DFT results

formula, space group, system, functional, remark, electron effective mass [m_e]
AsSbSTe₂, -, "atomically thin sheet, +1.5% biaxial strain in its plane", PBE+D3(BJ), -, 0.11
Ag2PbSbI, P3m1, -, rev-vdW-DF2, doubtful, 0.10
SnTiSrBaO₆, I-4, -, DFT (PBEsol), -, 0.56
GaIn₃O₆, R3, "+1.5% biaxial strain in the (0001) plane, other dimensions held", RPBE, -, 0.16